DFT results

Task: estimate the HSE03 result for Mg5Pt2 [P-1].
Answer: D(E) averaged from about 0.4 eV below to about 0.4 eV above EF 0.328 states/eV per atom

Q: What does PBEsol+SOC give for UCrC2 [Pnma]?
A: The D(E) averaged from about 0.4 eV below to about 0.4 eV above EF is 1.059 states/eV per atom.